Calculated properties

We ran DFT-PBEsol on MnFe$_{2}$Ni intermetallic in I4/mmm (-1% biaxial strain in the (001) plane) (remark: doubtful) and found that its volume per atom is 10.6 Å³/atom.

When zincblende MnTe is calculated with DFT (r2SCAN), the computed band-gap energy is 0.70 eV. Experiment gives MnTe (zincblende, F-43m) a band gap of 3.2 eV (film, s-p bandgap, MBE epilayer, optical reflectance).

We ran hybrid DFT (HSE06) on Al2TaC3 in P-3m1 (remark: without LO-TO splitting) and found that its maximum zone-center phonon frequency (no LO-TO splitting) is 706 cm-1.

We ran DFT-PBEsol on ordered Cs$_{0.5}$K$_{0.5}$ZnP in P-3m1 and found that its volume per atom is 25.3 Å³/atom.

When ordered Sr$_{0.8}$Ca$_{0.2}$O in I4/m is calculated with hybrid DFT (HSE06), the bulk elastic modulus is 96 GPa.

When Pd$_{2}$AuAgSn intermetallic in P3m1 is calculated with optB88-vdW, the volume per atom is 19.4 Å³/atom.

When CuNb$_{2}$S$_{5}$O in P1 is calculated with HSE12s, the computed band-gap energy is 0.00 eV.

When Co$_{4}$PtNi intermetallic in P6/mmm (at 9 GPa) is calculated with DFT (r2SCAN), the volumetric strain is -3.772 %.

When CuInSn intermetallic in P4/nmm is calculated with BEEF-vdW, the volume per atom is 23.2 Å³/atom.

We ran vdW-DF-cx on HfNbMo$_{3}$ intermetallic in R3m and found that its formation energy from the elements is -0.10 eV atom⁻¹.

When La$_{3}$Y$_{3}$Al$_{2}$C$_{2}$ (lanthanum yttrium aluminum carbide) in Fmmm is calculated with DFT-PBEsol, the electronic density of states near the Fermi level (within about 0.4 eV) is 0.665 states/eV per atom, the shear modulus (VRH average) is 46.65 GPa, the Young's modulus E in the Hill approximation is 114.0 GPa, the ν$_{VRH}$ is 0.222, the longitudinal wave velocity of the polycrystalline aggregate is 5.066 km s⁻¹ and the transverse elastic wave velocity in the polycrystal is 3.030 km s⁻¹.

When ordered FeCo$_{2}$Al$_{0.5}$Ga$_{0.5}$C in I4/mmm is calculated with MACE-MPA-0 (machine-learned potential), the Debye temperature (elastic) is 558.3 K.

When ZrCo$_{3}$B (zirconium cobalt boride) in Pm-3m is calculated with HISS (remark: without LO-TO splitting), the maximum zone-center phonon frequency (no LO-TO splitting) is 686 cm-1.

When Pb$_{3}$CdSe$_{4}$ (lead cadmium selenide) in C2/m (-0.75% biaxial strain in the (010) plane) is calculated with GFN1-xTB (tight binding), the strain energy per atom is 0.989 meV atom⁻¹ and the mean biaxial stress (tension positive) is -0.863 GPa.

We ran hybrid DFT (HSE06) on ordered ZnSn$_{0.5}$Ge$_{0.5}$P$_{2}$ in I-4 and found that its computed minimum direct band gap is 2.021 eV.

When Sr$_{2}$CaSbCl$_{3}$ in P4/mmm is calculated with HISS, the computed band-gap energy is 2.71 eV.